We ran GFN1-xTB (tight binding) on NiCo$_2$RuSi$_8$ (R3m) and found that its mean atomic volume is 15 Å³ per atom. We ran MACE-MPA-0 (machine-learned potential) on BaPbHf2O6 (P4/mmm) and found that its mean atomic volume is 15 Å³ per atom. We ran r2SCAN meta-GGA on PbZnSSe (P3m1) and found that its ρ$_{calc}$ is 5.754 g/cm^3, its mean NN distance is 2.552 Å, its a is 4.000 Å, its cell parameter along the c axis is 15.97 Å and its average Pb-site bond length (4 nearest neighbors) is 2.908 Å. When SnSrF$_4$ (P4/nmm) is calculated with HSE06@PBE, the calculated band-gap energy is 4.4 eV. When In$_2$PAs (P$\bar{4}$m2) (+1.2% biaxial strain in the (001) plane) is calculated with PET-MAD-S 1.6+D3(BJ) (machine-learned potential), the mean atomic volume is 27 Å³ per atom. We ran GGA-PBE on a two-dimensional crystal of MoW$_3$S$_8$ (+2% uniaxial strain in its plane, at right angles to a shortest lattice vector) and found that its conduction band minimum below the vacuum level is 3.9 eV. We ran HSE06 hybrid DFT on Al$_2$Ga$_5$InN$_8$ (P$\bar{4}$2m) and found that its calculated minimum direct band gap is 3.063 eV. We ran LAK on Ge$_5$Si$_3$ (R3m) (+1.5% uniaxial strain along [0001]) and found that its mean atomic volume is 23 Å³ per atom. When a two-dimensional crystal of PtSnSe$_4$ (+2% biaxial strain in its plane) is calculated with GGA-PBEsol, the conduction band minimum below the vacuum level is 4.7 eV. Experimentally, VN (phase not stated) has a density of 6.13 g/cm³ (cubic). When WC-type vanadium mononitride is calculated with GGA-PBEsol, the ρ$_{calc}$ is 6.453 g/cm^3, the mean NN distance is 2.043 Å, the a is 2.712 Å, the cell parameter along the c axis is 2.624 Å and the closest interatomic contact involving vanadium is 2.043 Å. When Cd5S3Se2 (R3m) (-1% biaxial strain in the (11-20) plane) is calculated with PET-MAD-S 1.6 (machine-learned potential), the mean atomic volume is 26 Å³ per atom. We ran PBE+D3(BJ) on AlCl3 (aluminum chloride) (C2/m, No. 12) (-2.25% biaxial strain parallel to (001), zero out-of-plane strain) and found that its total energy per atom referenced to zero strain is 7.515 meV/atom and its mean biaxial stress (tension positive) is -2.405 GPa. We ran WC on Hf$_2$SnGe$_3$ (I$\bar{4}$m2) (remark: doubtful: it includes the strain energy of another functional's geometry) and found that its ΔE$_f$ is 0.3 eV/atom. When Al2PAs (P3m1) (+1.5% uniaxial strain along [11-20], other dimensions held) is calculated with DFT-LDA, the total energy per atom referenced to zero strain is 2.209 meV/atom and the stress along the uniaxial loading direction (positive for tension) is 2.194 GPa. We ran MACE-MPA-0 (machine-learned potential) on Zr$_2$LaKO$_6$ (I$\bar{4}$2m) (+1.5% biaxial strain in the (100) plane) and found that its mean atomic volume is 14 Å³ per atom. We ran GGA-PBEsol on Ag3CuNi2Sn2 (Pm) (+1% biaxial strain in the (001) plane) and found that its d$_{max}$ from Ni to its first coordination shell is 3.068 Å and its out-of-plane strain normal to (001) is -1.327 %.